LAK ΔSCF on r2SCAN geometries predicts that an O atom (neighbours Ga at 1.81 Å (which has 4 O), Ga at 1.84 Å (4 O), Zn at 1.92 Å (4 O)) in amorphous InGaZnO4 (cooled at 3 K/ps) (defect-free, quenched sample 4) (remark: not checked against measurements; a learned potential made the glass) has an O 1s binding energy relative to the average for oxygen in the defect-free film of 0.11 eV.
r2SCAN+rVV10 gives a C atom (in C4H14HfN3; bonded to 3 H and N; one of 4 alike) of the adsorbed product of the step O-Hf(C5H5)(NMe2)2* + NH3 → O-Hf(NH2)(NMe2)2* + CpH (earlier: HfCp(NMe2)3 binds at O-H and loses NMe2 as HNMe2) on α-cristobalite SiO2(101) slab with single (Q3) silanols at a coverage of 4.9 nm⁻² (coverage 0.61 per nm²) (remark: the product may have lower forms) a length of the shortest carbon–hydrogen bond of 1.09 Å, a maximum bond distance r_max(C–H) of 1.10 Å, a r(C-N) of 1.45 Å and a vertical position with respect to the top non-H surface atom prior to adsorption of 4.0 Å.
HSE predicts that Sc2RuIn (P4/mmm, No. 123) (r2SCAN structure) has a (ρ₀λ)_a, constant mean free path of 25.6 ×10⁻¹⁶ Ω m², a ρλ along the c axis at constant λ of 13.0 ×10⁻¹⁶ Ω m² and a resistivity scaling figure of merit ρλ (constant-λ approximation, from orientation-averaged σ) of 19.3 ×10⁻¹⁶ Ω m².
rev-vdW-DF2//r2SCAN+rVV10 predicts that the reaction Hf(OiPr)4 → C12H27HfO4* + H* (by C-H scission; Hf(OiPr)4 = tetraisopropoxohafnium) at a full inhibitor layer of (dimethylamino)trimethylsilane (bound by SiMe3(NMe2) → SiC5H14N* + ½ H2; 1.9 per nm²), less one molecule per cell, on clean (0001) facet of Ru (1.57 nm² cell) (remark: not checked against measurements) has a transition-state energy relative to the separated reactants of -0.74 eV, a ΔE‡ (from the adsorbed state) of 0.83 eV, a shift of the transition-state energy by the inhibitor, inhibited less uninhibited surface, each at its best site of 1.31 eV and an energy change of reaction from isolated reactants to adsorbed products of -1.51 eV.
GGA-PBEsol gives an ordered alloy with boron at a site fraction x = 1/8 on the silicon sublattice of Si (Fd-3m, No. 227) (neutral Si7B cell of symmetry P-43m, in tension along [111], other stresses relaxed) (remark: not checked against measurements; earlier instabilities weren't tested) a theoretical tensile strength, taken at the first true-stress peak of 23.2 GPa, an engineering tensile strain at peak stress of 19.2 % and a Δσ_ideal/σ_ideal(pure host) of 14.5 %.
GGA-PBEsol gives diffusion of the C_O-V_O complex in alpha-Al2O3 (R-3c, No. 167) (path: the lowest for long-range travel, charge 0) (remark: a rival form or path lies close; not checked against measurements) a lowest eigenvalue of the saddle-point elastic dipole tensor relative to the orientation-averaged ground state (positive for lattice expansion) of -15.1 eV, an intermediate principal value of the saddle-point elastic dipole tensor relative to the orientation-averaged ground state (positive = expansive) of 7.8 eV and a largest eigenvalue of ΔP_ij = P_ij(saddle) − ⟨P_ij(ground state)⟩ averaged over orientations (positive for lattice expansion) of 26.0 eV.
harmonic transition-state theory on RPBE//rev-vdW-DF2 gives the dissociation of adsorbed H2 into 2 H adatoms on Mo(110) with (CH3)3CN preadsorbed at 2.9 nm⁻² (1.75 nm² cell) a log10 of the reverse rate constant in s⁻¹ at 300 °C, per site at unit coverages of 3.7 and a log10 of the reactive sticking coefficient at 300 °C, neglecting site blocking by the layer of -1.1.
rev-vdW-DF2 gives an ordered monolayer of the amine C12H27N (R-NH2 → RNH2*, R = dodecyl) on (-111) face of bare monoclinic HfO2 (remark: this kind of calculation missed its lab check) an optimal packing density in terms of energy per molecule, comparing 2.29 and 4.58 of 2.29 molecules/nm².